Crystal & Functional & Net magnetic moment [μB per atom] \\
\hline
montroseite vanadium oxyhydroxide & r2SCAN+U & 0.50 \\